First-principles data

Formula	Symmetry	System	Method	Remark	Relaxed work of separation W_sep in the 1×1 surface cell (both surfaces combined) [J/m2]
Si (elemental silicon)	Fd-3m	mode I cleavage on (211), cleaved through an atomic plane, its atoms divided between the two surfaces	PBEsol on rescaled r²SCAN geometries	not checked against measurements; may depend on the slab's thickness; the slab may have begun to change phase, so it may depend on the thickness; may be of another magnetic state	3.04